Computed values

| compound | space group | case | theory | result |
|---|---|---|---|---|
| SiO$_{2}$ | C222$_{1}$ | +3.6% shear, axes [100] and [010] | non-SCC DFTB (tight binding) | E$_{strained}$ − E$_{unstrained}$ 1.311 meV atom⁻¹; shearing stress (τ) 0.853 GPa |
| MgSc3O | Pm-3m | - | HSE12 | lowest zone-centre optic mode frequency (negative when imaginary) 219.1 1/cm |
| MgScZr | I4mm | - | r2SCAN meta-GGA | theoretical band gap 0.00 eV |
| InAsO$_{4}$ | I4$_{1}$/a | - | DFT (PBEsol) | c$_{33}$ 169.8 GPa; c$_{44}$ 36.42 GPa; Poisson's ratio (Voigt–Reuss–Hill average) 0.353; longitudinal sound speed in the polycrystalline material 5.931 km s⁻¹; aggregate shear-wave velocity V$_{S}$ 2.824 km s⁻¹; θ$_{D}$ from the mean sound velocity 426.1 K |
| MgCuZn$_{2}$ | I4/mmm | - | DFT (PBEsol) | average volume per atom 14.2 Å³ per atom |
| ZnO | I4cm | under biaxial strain of -4.5% in the (110) plane | CHGNet 0.3.0 (machine-learned potential) | E$_{strained}$ − E$_{unstrained}$ 31.01 meV atom⁻¹; average of the two in-plane principal stresses (tension taken as positive) -7.961 GPa |
| Zn$_{2}$ZrN$_{2}$ | P$\bar{3}$m1 | - | r2SCAN meta-GGA | average volume per atom 12.6 Å³ per atom |
| Zr$_{2}$MoPd | P4/mmm | - | HSE06 hybrid DFT | lowest zone-centre optic mode frequency (negative when imaginary) 71.77 1/cm |
| Sc$_{2}$RhPt | P4/mmm | - | r2SCAN meta-GGA | DOS within ~0.2 eV of E$_{F}$ 0.480 states/eV per atom; average electron speed at the Fermi level 6.036 10⁵ m/s |
| CaIn$_{2}$PbBr$_{6}$ | R3 | uniaxial strain ε = -1.5% along [0001] | HSE06 hybrid DFT | theoretical band gap 3.75 eV |
| Cs$_{4}$RbCuO$_{2}$Te | P4/mmm | - | DD-r2SCANH+SOC | theoretical band gap 3.12 eV |
| α-Zn$_{2}$V$_{2}$O$_{7}$ | C2/c | +1.5% shear, axes [010] and [100] | HISS | theoretical lowest direct bandgap 4.796 eV |